Computed values

r2SCAN meta-GGA predicts that the (10-10) surface of Ta2ZrN3 (P-62m) (4.6 Å film) has a calculated energy gap of 0.00 eV.